Relaxed structures from a DFT study of a Ga vacancy near the interface of HfO2 on GaN(0001)

They can include metastable forms and reference structures, such as a clean host or a free molecule. Learned potentials proposed many of the starting structures, and made any amorphous part.

A periodic cell (Ga74H4Hf36N75O73, charge +3), relaxed in r2SCAN:
262
Lattice="11.4785 0 0 -0.4415 11.47 0 0.3635 -0.1144 23.3649" pbc="T T T"
N 8.904 2.604 0.043
N 6.714 0.429 0.08
N 0.564 1.632 0.134
N 5.76 3.429 0.06
N 2.546 4.014 0.114
N 10.929 4.735 0.12
N 10.256 7.869 0.095
N 0.986 10.27 0.122
N 4.854 6.415 0.154
N 1.829 7.044 0.22
N 7.005 8.643 0.227
N 4.153 9.36 0.212
N 3.641 1.014 0.32
N 7.989 5.659 0.29
N 9.319 10.936 0.317
Ga 4.349 4.596 0.738
Ga 0.539 8.452 0.723
Ga 8.827 9.079 0.719
Ga 2.788 10.624 0.748
Ga 8.473 0.853 0.793
Ga 5.378 1.658 0.829
Ga 10.683 2.928 0.782
Ga 7.535 3.807 0.772
Ga 1.211 5.264 0.81
Ga 9.812 6.115 0.841
Ga 5.838 10.097 0.847
Ga 2.224 2.235 0.895
Ga 3.542 7.638 0.945
Ga 6.618 6.868 0.975
Ga -0.349 11.422 0.955
N 4.4 4.588 2.747
N 0.489 8.403 2.727
N 8.866 9.136 2.736
N 2.713 10.69 2.745
N 8.443 0.764 2.756
N 5.353 1.556 2.776
N 2.239 2.272 2.834
N 10.64 3.01 2.78
N 7.542 3.825 2.754
N 1.308 5.303 2.766
N 9.751 6.106 2.811
N 5.807 9.982 2.804
N 6.629 6.864 2.881
N 3.545 7.636 2.864
N 11.078 11.429 2.861
Ga 6.68 0.289 3.42
Ga 3.589 1 3.395
Ga 8.864 2.541 3.403
Ga 5.763 3.344 3.39
Ga 2.649 4.071 3.433
Ga 11.052 4.796 3.444
Ga 7.985 5.589 3.442
Ga 4.853 6.341 3.45
Ga 1.751 7.078 3.371
Ga 10.205 7.902 3.393
Ga 7.114 8.675 3.422
Ga 4.034 9.445 3.394
Ga 0.962 10.162 3.395
Ga 9.288 10.916 3.403
Ga 0.469 1.756 3.45
N 1.758 7.04 5.337
N 6.657 0.241 5.374
N 3.574 1.003 5.358
N 0.455 1.743 5.402
N 8.837 2.519 5.373
N 5.753 3.323 5.355
N 2.637 4.071 5.413
N 11.052 4.806 5.433
N 7.955 5.598 5.406
N 4.84 6.372 5.423
N 10.222 7.889 5.402
N 7.11 8.647 5.398
N 4.009 9.417 5.362
N 0.938 10.163 5.369
N 9.292 10.914 5.372
Ga 3.477 7.651 5.899
Ga 0.536 8.371 5.934
Ga 8.423 0.724 6.008
Ga 5.34 1.527 5.976
Ga 2.228 2.26 5.982
Ga 10.597 3.009 6.016
Ga 7.519 3.799 6.006
Ga 4.414 4.569 5.997
Ga 9.729 6.106 6.002
Ga 6.615 6.875 6.024
Ga 8.879 9.142 6.036
Ga 5.775 9.922 5.986
Ga 2.696 10.696 5.977
Ga 11.059 11.418 5.983
Ga 1.32 5.319 6.154
N 5.351 1.508 7.93
N 2.225 2.205 7.936
N 4.396 4.572 7.947
N 3.158 7.688 7.92
N 2.694 10.677 7.942
N 8.418 0.662 7.972
N 10.557 2.947 7.983
N 7.505 3.783 7.973
N 9.681 6.098 7.969
N 6.521 6.876 8.003
N 0.875 8.251 7.953
N 8.917 9.1 8.018
N 5.749 9.882 7.953
N 11.06 11.376 7.955
N 1.259 5.196 8.197
Ga 3.596 1.001 8.538
N 1.957 7.726 8.533
Ga 6.646 0.21 8.6
Ga 0.463 1.718 8.587
Ga 8.794 2.451 8.598
Ga 5.725 3.293 8.595
Ga 2.681 3.964 8.569
Ga 10.91 4.746 8.573
Ga 7.891 5.58 8.593
Ga 7.088 8.646 8.637
Ga 0.961 10.256 8.628
Ga 4.751 6.315 8.651
Ga 10.142 7.785 8.738
Ga 4.015 9.497 8.65
Ga 9.312 10.896 8.677
N 3.591 0.978 10.448
Ga 1.289 5.369 10.43
N 6.642 0.192 10.543
N 5.685 3.292 10.537
N 7.879 5.572 10.54
N 0.898 10.145 10.536
N 0.488 1.736 10.55
N 8.807 2.457 10.564
N 2.674 4.063 10.572
N 10.931 4.844 10.601
N 4.739 6.336 10.585
N 7.069 8.679 10.576
N 3.963 9.374 10.573
N 9.33 10.91 10.646
N 10.16 7.816 10.676
Ga 2.294 2.239 11.104
Ga 10.6 3.005 11.073
Ga 7.459 3.753 11.074
Ga 6.575 6.894 11.087
Ga 2.667 10.717 11.136
Ga 8.382 0.654 11.225
Ga 5.333 1.49 11.166
Ga 11.526 -0.024 11.309
Ga 3.543 7.645 11.281
Ga 0.361 8.474 11.271
Ga 5.74 9.942 11.305
Ga 4.402 4.523 11.362
Ga 9.574 6.056 11.381
O 1.664 6.971 11.379
Ga 8.809 9.147 11.377
O 2.51 2.017 12.92
O 10.552 2.793 12.92
O 7.473 3.635 12.932
O 6.418 6.931 12.909
H 8.845 9.158 12.924
O 2.631 10.848 12.933
O 5.387 1.323 12.963
O 0.378 0.081 13.148
O 3.481 7.767 13.136
O 0.566 8.716 13.092
O 8.309 0.598 13.151
O 4.614 4.454 13.205
O 9.002 6.092 13.177
O 5.686 9.939 13.152
Hf 8.811 2.455 13.946
Hf 1.61 7.133 13.858
Hf 0.746 2.039 13.953
Hf 3.935 0.877 14.128
Hf 6.854 5.283 14.072
Hf 5.239 8.118 14.213
Hf 1.22 10.269 14.37
O 0.075 5.966 14.48
O 1.581 3.698 14.655
Hf 6.993 11.039 14.752
O 5.214 6.239 14.877
O 6.961 8.951 14.961
O 8.865 4.151 15.063
Hf 9.623 6.173 15.089
Hf 4.042 4.51 15.18
O 1.788 0.984 15.305
O 2.611 6.021 15.279
O 3.009 10.626 15.308
O 10.443 1.848 15.353
O 1.531 8.321 15.417
O 5.659 0.346 15.543
O 7.828 1.69 15.621
O 4.105 2.392 15.614
O 6.061 4.079 15.688
O 7.669 6.387 15.731
O -0.104 10.158 15.848
O 8.64 10.651 15.941
O 4.308 8.457 16.094
Hf 0.868 4.814 16.15
O 9.82 7.878 16.303
Hf 10.764 0.181 16.67
Hf 7.867 8.681 16.703
Hf 6.076 2.149 16.751
O 10.237 5.127 16.793
Hf 9.425 3.115 16.925
Hf 4.264 10.402 16.867
O 2.647 4.152 16.99
Hf 2.981 7.181 16.98
Hf 2.519 2.003 17.111
O 4.566 5.635 17.142
O 6.338 10.118 17.093
Hf 0.093 8.612 17.227
O 0.199 3.288 17.267
O 0.872 6.532 17.317
Hf 6.661 5.459 17.42
O 7.558 3.503 17.583
O 3.587 0.428 17.843
O 0.94 0.954 17.785
O 2.106 8.904 17.879
O 9.842 1.444 18.04
O 6.733 7.476 17.976
O 4.448 2.73 18.21
O 10.621 10.182 18.188
O 6.197 0.843 18.329
O 8.538 5.973 18.626
O 8.241 9.437 18.68
Hf 3.75 4.613 18.796
Hf 10.486 5.765 18.755
O 4.514 9.798 18.852
O 3.107 6.645 18.969
Hf 11.571 2.257 19.145
O 10.877 7.708 19.104
Hf 6.469 10.497 19.147
O 5.811 4.876 19.229
O 2.045 3.126 19.278
O 10.182 3.819 19.366
Hf 4.426 1.024 19.698
Hf 2.936 8.875 19.738
Hf 7.832 7.54 19.796
Hf 9.719 10.425 19.947
O 11.449 0.559 20.328
O 8.443 0.116 20.402
O 6.487 8.928 20.523
O 2.508 10.665 20.468
O 5.627 2.43 20.721
O 5.835 -0.008 20.76
O 10.038 5.932 20.932
O 1.511 7.922 20.948
O 9.142 8.625 20.921
O 3.883 4.643 20.952
O 1.313 5.236 20.979
O 2.899 1.548 21.142
Hf 6.133 4.353 21.15
O 4.1 7.828 21.058
O 11.596 2.883 21.208
O 7.981 3.441 21.181
O 6.871 6.405 21.221
O 11.228 9.827 21.234
Hf 10.971 7.787 21.295
Hf 7.205 1.295 21.489
Hf 2.071 3.392 21.46
Hf 1.486 -0.083 21.591
Hf 9.984 3.984 21.551
Hf 2.727 6.427 21.582
Hf 5.778 8.029 22.132
H 3.97 1.008 22.669
H 8.237 5.778 22.664
H 9.767 10.845 22.668

A periodic cell (Ga74H4Hf36N75O73, charge +4, net moment 1 μB), relaxed in r2SCAN:
262
Lattice="11.4785 0 0 -0.4415 11.47 0 0.3635 -0.1144 23.3649" pbc="T T T"
N 8.911 2.61 0.043
N 6.718 0.432 0.077
N 0.568 1.637 0.136
N 5.764 3.432 0.059
N 2.549 4.017 0.118
N 10.939 4.738 0.124
N 10.262 7.872 0.098
N 0.989 10.273 0.127
N 4.859 6.418 0.161
N 1.835 7.048 0.226
N 7.009 8.646 0.224
N 4.157 9.362 0.22
N 3.645 1.018 0.32
N 7.996 5.66 0.283
N 9.324 10.941 0.314
Ga 4.352 4.597 0.731
Ga 0.545 8.455 0.715
Ga 8.831 9.084 0.704
Ga 2.793 10.628 0.738
Ga 8.478 0.86 0.786
Ga 5.383 1.661 0.823
Ga 10.689 2.934 0.78
Ga 7.539 3.809 0.767
Ga 1.217 5.268 0.809
Ga 9.818 6.116 0.832
Ga 5.845 10.101 0.839
Ga 2.228 2.239 0.894
Ga 3.549 7.641 0.942
Ga 6.628 6.87 0.965
Ga -0.348 11.429 0.951
N 4.406 4.584 2.742
N 0.493 8.407 2.739
N 8.868 9.143 2.729
N 2.718 10.696 2.745
N 8.45 0.769 2.752
N 5.358 1.556 2.772
N 2.244 2.276 2.835
N 10.646 3.017 2.782
N 7.547 3.826 2.75
N 1.316 5.309 2.775
N 9.756 6.107 2.808
N 5.815 9.987 2.8
N 6.642 6.866 2.873
N 3.557 7.638 2.872
N 11.08 11.436 2.862
Ga 6.688 0.295 3.411
Ga 3.595 1.008 3.39
Ga 0.473 1.763 3.448
Ga 8.871 2.545 3.397
Ga 5.77 3.343 3.381
Ga 2.656 4.072 3.429
Ga 11.057 4.8 3.44
Ga 7.991 5.588 3.433
Ga 4.873 6.331 3.424
Ga 1.763 7.082 3.356
Ga 10.197 7.902 3.368
Ga 7.118 8.676 3.41
Ga 4.045 9.455 3.375
Ga 0.967 10.176 3.377
Ga 9.29 10.922 3.397
N 5.76 3.319 5.349
N 6.666 0.247 5.369
N 3.577 1.006 5.356
N 0.459 1.751 5.403
N 8.846 2.523 5.37
N 2.643 4.076 5.413
N 11.061 4.817 5.436
N 7.963 5.595 5.401
N 4.867 6.354 5.403
N 1.778 7.057 5.364
N 10.208 7.889 5.398
N 7.111 8.646 5.392
N 4.019 9.425 5.357
N 0.938 10.175 5.371
N 9.294 10.917 5.371
Ga 3.532 7.643 5.82
Ga 0.514 8.382 5.831
Ga 8.429 0.732 6.005
Ga 5.346 1.526 5.97
Ga 2.232 2.264 5.979
Ga 10.602 3.017 6.015
Ga 7.523 3.795 5.999
Ga 4.424 4.559 5.99
Ga 9.729 6.102 5.997
Ga 6.632 6.872 6.015
Ga 8.871 9.151 6.028
Ga 5.788 9.933 5.975
Ga 2.703 10.702 5.967
Ga 11.054 11.432 5.98
Ga 1.328 5.316 6.157
N 5.355 1.502 7.925
N 2.225 2.211 7.935
N 4.405 4.557 7.942
N 3.276 7.663 7.921
N 5.757 9.902 7.942
N 2.699 10.681 7.933
N 8.426 0.672 7.97
N 10.563 2.966 7.983
N 7.503 3.772 7.967
N 9.667 6.089 7.97
N 6.535 6.873 7.999
N 1.006 8.257 7.955
N 8.88 9.118 8.016
N 11.051 11.388 7.953
N 1.274 5.217 8.2
N 2.051 7.721 8.349
Ga 3.602 1.016 8.539
Ga 6.66 0.225 8.603
Ga 0.46 1.738 8.589
Ga 8.802 2.458 8.601
Ga 5.73 3.278 8.597
Ga 2.687 3.967 8.573
Ga 10.922 4.761 8.582
Ga 7.877 5.552 8.597
Ga 7.053 8.654 8.645
Ga 0.973 10.332 8.644
Ga 4.803 6.269 8.664
Ga 4.043 9.547 8.657
Ga 9.306 10.908 8.69
Ga 9.925 7.752 8.809
N 3.589 0.974 10.445
Ga 1.293 5.354 10.444
N 6.643 0.192 10.544
N 0.486 1.74 10.549
N 5.686 3.287 10.537
N 7.883 5.566 10.542
N 0.893 10.151 10.529
N 8.808 2.457 10.564
N 2.679 4.058 10.575
N 10.933 4.847 10.609
N 4.753 6.328 10.585
N 7.063 8.679 10.582
N 3.963 9.376 10.565
N 10.131 7.818 10.7
N 9.324 10.91 10.655
Ga 2.293 2.235 11.111
Ga 10.597 3.004 11.082
Ga 7.458 3.746 11.084
Ga 6.584 6.89 11.102
Ga 2.668 10.717 11.143
Ga 8.377 0.66 11.239
Ga 5.331 1.488 11.171
Ga 11.518 -0.015 11.317
O 1.677 7.016 11.252
Ga 3.561 7.643 11.278
Ga 0.35 8.479 11.257
Ga 5.738 9.947 11.316
Ga 4.408 4.516 11.373
Ga 9.57 6.038 11.409
Ga 8.788 9.163 11.408
O 2.504 2.012 12.922
O 10.547 2.791 12.924
O 7.474 3.63 12.937
O 6.42 6.925 12.917
O 2.627 10.842 12.934
O 5.38 1.317 12.963
H 8.826 9.167 12.951
O 0.371 0.081 13.148
O 3.472 7.741 13.124
O 0.569 8.709 13.073
O 8.301 0.596 13.159
O 4.62 4.447 13.21
O 8.999 6.085 13.188
O 5.668 9.93 13.153
Hf 1.605 7.14 13.881
Hf 0.743 2.044 13.962
Hf 8.809 2.449 13.963
Hf 3.933 0.874 14.137
Hf 6.85 5.273 14.083
Hf 5.233 8.113 14.22
Hf 1.21 10.273 14.37
O 0.072 5.965 14.48
O 1.586 3.7 14.655
Hf 6.99 11.037 14.774
O 5.209 6.234 14.88
O 6.955 8.946 14.96
O 8.854 4.148 15.075
Hf 9.621 6.165 15.104
Hf 4.037 4.507 15.189
O 1.778 0.977 15.307
O 2.609 6.022 15.289
O 2.998 10.622 15.307
O 10.439 1.848 15.357
O 1.524 8.325 15.418
O 5.648 0.346 15.546
O 7.824 1.68 15.632
O 4.096 2.39 15.617
O 6.056 4.075 15.695
O 7.666 6.387 15.736
O -0.111 10.15 15.847
O 8.642 10.645 15.945
O 4.3 8.451 16.092
Hf 0.87 4.81 16.156
O 9.819 7.869 16.312
Hf 10.766 0.178 16.674
Hf 7.864 8.672 16.703
Hf 6.069 2.146 16.76
O 10.243 5.117 16.798
Hf 9.42 3.11 16.942
Hf 4.256 10.397 16.867
O 2.648 4.152 16.994
Hf 2.983 7.173 16.996
Hf 2.514 2.002 17.118
O 4.563 5.635 17.149
O 6.336 10.122 17.082
Hf 0.09 8.61 17.235
O 0.211 3.275 17.265
O 0.873 6.53 17.32
Hf 6.659 5.456 17.427
O 7.553 3.499 17.59
O 3.586 0.424 17.843
O 0.941 0.944 17.793
O 2.107 8.9 17.882
O 9.843 1.437 18.045
O 6.728 7.474 17.979
O 4.445 2.727 18.212
O 10.622 10.179 18.191
O 6.196 0.841 18.335
O 8.538 5.971 18.624
O 8.24 9.432 18.677
Hf 3.75 4.607 18.803
Hf 10.485 5.763 18.759
O 4.516 9.791 18.848
O 3.106 6.641 18.984
Hf 11.571 2.252 19.147
O 10.879 7.706 19.108
Hf 6.469 10.494 19.141
O 5.81 4.872 19.232
O 2.045 3.124 19.282
O 10.177 3.812 19.356
Hf 4.42 1.017 19.702
Hf 2.936 8.878 19.741
Hf 7.832 7.539 19.795
Hf 9.717 10.422 19.948
O 11.445 0.557 20.333
O 8.441 0.11 20.397
O 6.489 8.928 20.521
O 2.51 10.671 20.465
O 5.622 2.425 20.724
O 5.832 -0.016 20.76
O 10.038 5.927 20.931
O 9.142 8.622 20.923
O 3.883 4.642 20.957
O 1.312 5.238 20.98
O 1.512 7.925 20.953
O 2.895 1.548 21.147
Hf 6.134 4.346 21.149
O 4.099 7.835 21.065
O 11.593 2.883 21.207
O 7.98 3.432 21.176
O 6.869 6.405 21.222
O 11.229 9.825 21.236
Hf 10.973 7.786 21.292
Hf 7.202 1.287 21.48
Hf 2.068 3.393 21.461
Hf 9.978 3.978 21.546
Hf 1.485 -0.083 21.587
Hf 2.729 6.426 21.577
Hf 5.782 8.028 22.125
H 3.97 1.014 22.669
H 8.244 5.778 22.657
H 9.776 10.853 22.665

A periodic cell (Ga74H4Hf36N75O73, charge +1), relaxed in r2SCAN:
262
Lattice="11.4785 0 0 -0.4415 11.47 0 0.3635 -0.1144 23.3649" pbc="T T T"
N 8.88 2.56 0.033
N 6.699 0.399 0.094
N 0.547 1.583 0.134
N 5.754 3.383 0.056
N 2.535 3.983 0.113
N 10.915 4.709 0.12
N 4.845 6.384 0.14
N 10.243 7.85 0.104
N 0.975 10.237 0.135
N 1.816 7.019 0.22
N 6.992 8.62 0.24
N 4.139 9.329 0.224
N 3.626 0.971 0.329
N 7.975 5.633 0.291
N 9.307 10.903 0.338
Ga 4.344 4.561 0.739
Ga 8.457 0.814 0.814
Ga 5.362 1.618 0.849
Ga 10.665 2.889 0.773
Ga 7.525 3.775 0.776
Ga 1.203 5.239 0.82
Ga 0.527 8.423 0.753
Ga 8.812 9.051 0.751
Ga 2.768 10.582 0.784
Ga 2.209 2.199 0.892
Ga 9.798 6.094 0.85
Ga 5.819 10.067 0.877
Ga 6.602 6.842 0.984
Ga 3.531 7.602 0.96
Ga -0.358 11.377 0.98
N 4.393 4.556 2.738
N 0.476 8.364 2.743
N 8.426 0.725 2.77
N 5.336 1.518 2.787
N 2.226 2.231 2.826
N 10.625 2.969 2.765
N 7.529 3.791 2.751
N 1.298 5.277 2.772
N 9.733 6.076 2.808
N 8.851 9.101 2.754
N 5.781 9.943 2.827
N 2.695 10.64 2.776
N 6.61 6.833 2.884
N 3.527 7.597 2.869
N 11.069 11.384 2.882
Ga 6.662 0.25 3.446
Ga 3.57 0.955 3.416
Ga 8.849 2.506 3.413
Ga 5.749 3.309 3.4
Ga 2.64 4.031 3.431
Ga 11.033 4.76 3.44
Ga 1.74 7.053 3.429
Ga 10.195 7.867 3.427
Ga 9.276 10.882 3.433
Ga 0.456 1.718 3.459
Ga 7.967 5.558 3.451
Ga 4.833 6.311 3.477
Ga 7.097 8.641 3.45
Ga 4.011 9.391 3.455
Ga 0.944 10.109 3.457
N 6.64 0.203 5.39
N 3.559 0.951 5.366
N 0.443 1.704 5.4
N 8.819 2.485 5.372
N 5.742 3.284 5.355
N 2.635 4.024 5.39
N 11.023 4.766 5.405
N 7.933 5.565 5.403
N 4.824 6.337 5.429
N 1.742 7.013 5.384
N 10.202 7.854 5.407
N 7.092 8.617 5.412
N 3.985 9.348 5.413
N 0.914 10.094 5.42
N 9.28 10.885 5.389
Ga 8.407 0.692 6.03
Ga 5.322 1.491 5.994
Ga 2.219 2.219 5.987
Ga 10.584 2.973 6.019
Ga 7.505 3.77 6.019
Ga 4.404 4.536 6.005
Ga 9.71 6.073 6.009
Ga 6.595 6.844 6.045
Ga 5.75 9.883 6.032
Ga 2.677 10.643 6.029
Ga 11.053 11.378 6.024
Ga 1.301 5.268 6.136
Ga 3.448 7.579 6.057
Ga 0.505 8.296 6.086
Ga 8.867 9.108 6.061
N 5.342 1.493 7.94
N 2.224 2.155 7.928
N 4.396 4.545 7.943
N 8.402 0.649 7.987
N 10.531 2.905 7.972
N 7.496 3.772 7.98
N 9.662 6.082 7.961
N 6.507 6.863 8.014
N 8.92 9.079 8.028
N 5.74 9.873 7.983
N 2.685 10.651 7.972
N 11.06 11.37 7.98
N 1.214 5.039 8.069
N 3.26 7.646 8.058
N 0.693 8.267 8.092
Ga 3.587 0.953 8.547
Ga 2.68 3.912 8.538
Ga 10.876 4.707 8.543
Ga 6.627 0.186 8.607
Ga 0.458 1.694 8.587
Ga 8.782 2.438 8.606
Ga 5.713 3.284 8.598
Ga 7.885 5.587 8.591
Ga 4.688 6.33 8.638
Ga 7.092 8.64 8.637
Ga 3.963 9.381 8.646
Ga 0.942 10.135 8.627
Ga 10.253 7.785 8.695
Ga 9.317 10.881 8.674
N 1.926 7.674 8.881
Ga 1.37 5.672 10.08
N 3.588 1.035 10.461
N 5.684 3.325 10.545
N 2.647 4.168 10.508
N 10.995 4.934 10.532
N 7.882 5.602 10.543
N 6.652 0.232 10.555
N 0.492 1.784 10.555
N 8.836 2.507 10.579
N 4.731 6.378 10.598
N 7.076 8.703 10.583
N 3.98 9.433 10.606
N 0.897 10.2 10.567
N 9.337 10.938 10.647
N 10.177 7.855 10.672
Ga 10.652 3.108 11.048
Ga 2.293 2.34 11.067
Ga 7.462 3.788 11.062
Ga 6.564 6.92 11.074
Ga 2.666 10.762 11.123
Ga 8.403 0.692 11.199
Ga 5.334 1.524 11.167
Ga 11.537 0.018 11.3
Ga 4.371 4.573 11.325
Ga 9.609 6.094 11.331
Ga 3.515 7.705 11.27
Ga 0.383 8.515 11.272
Ga 5.747 9.972 11.291
Ga 8.827 9.163 11.362
O 1.66 7.007 11.504
O 2.524 2.078 12.897
O 10.581 2.872 12.912
O 7.467 3.671 12.932
O 6.428 6.972 12.913
H 8.838 9.203 12.916
O 2.629 10.899 12.938
O 5.406 1.352 12.974
O 8.333 0.641 13.137
O 0.548 8.757 13.123
O 0.379 0.125 13.161
O 4.584 4.486 13.192
O 9.017 6.123 13.16
O 3.491 7.835 13.159
O 5.725 9.99 13.16
Hf 1.612 7.159 13.818
Hf 0.77 2.075 13.92
Hf 8.832 2.503 13.906
Hf 3.934 0.912 14.115
Hf 6.859 5.323 14.057
Hf 5.243 8.149 14.204
Hf 1.231 10.299 14.367
O 0.081 5.992 14.489
O 1.613 3.716 14.689
Hf 6.987 11.075 14.691
O 5.212 6.271 14.873
O 8.884 4.189 15.044
O 6.954 8.993 14.977
Hf 9.625 6.217 15.063
Hf 4.037 4.54 15.152
O 1.821 1.028 15.283
O 10.454 1.886 15.343
O 2.607 6.054 15.273
O 3.026 10.659 15.314
O 1.531 8.346 15.426
O 5.682 0.37 15.547
O 7.837 1.748 15.594
O 4.125 2.424 15.617
O 6.061 4.114 15.679
O 7.671 6.412 15.725
O -0.093 10.21 15.854
O 8.622 10.693 15.935
Hf 0.865 4.855 16.147
O 4.315 8.49 16.108
O 9.816 7.926 16.291
Hf 10.742 0.217 16.656
Hf 6.092 2.183 16.729
Hf 7.865 8.735 16.708
O 10.218 5.176 16.789
Hf 9.429 3.155 16.889
Hf 4.274 10.438 16.874
O 2.642 4.188 17.002
Hf 2.973 7.222 16.961
Hf 2.528 2.036 17.093
O 4.57 5.672 17.141
O 6.33 10.129 17.139
Hf 0.09 8.648 17.214
O 0.172 3.349 17.282
O 0.86 6.563 17.325
Hf 6.662 5.492 17.407
O 7.565 3.542 17.571
O 0.929 1.004 17.749
O 3.581 0.464 17.848
O 2.097 8.935 17.888
O 9.837 1.488 18.031
O 6.743 7.505 17.975
O 4.458 2.767 18.209
O 10.607 10.217 18.183
O 6.196 0.873 18.322
O 8.539 5.997 18.641
O 8.235 9.474 18.7
Hf 3.753 4.651 18.784
Hf 10.491 5.794 18.752
O 4.497 9.849 18.876
O 3.098 6.676 18.959
Hf 11.57 2.284 19.137
O 10.86 7.741 19.107
O 5.814 4.913 19.229
Hf 6.461 10.531 19.173
O 2.048 3.133 19.271
O 10.2 3.858 19.398
Hf 4.44 1.072 19.688
Hf 2.928 8.894 19.742
Hf 7.829 7.57 19.795
Hf 9.715 10.456 19.951
O 11.465 0.574 20.308
O 8.445 0.154 20.426
O 6.473 8.949 20.538
O 2.484 10.662 20.501
O 5.648 2.469 20.705
O 5.835 0.04 20.774
O 3.879 4.665 20.947
O 10.042 5.96 20.946
O 9.131 8.653 20.931
O 1.307 5.241 20.972
O 1.494 7.934 20.951
O 2.912 1.56 21.144
Hf 6.133 4.389 21.146
O 4.091 7.833 21.058
O 11.61 2.882 21.215
O 7.987 3.488 21.196
O 6.876 6.428 21.219
Hf 10.955 7.814 21.31
O 11.206 9.857 21.258
Hf 2.083 3.4 21.447
Hf 7.208 1.335 21.528
Hf 1.474 -0.066 21.615
Hf 10.002 4.009 21.553
Hf 2.709 6.441 21.582
Hf 5.768 8.029 22.143
H 3.971 0.946 22.677
H 8.225 5.754 22.666
H 9.758 10.8 22.69
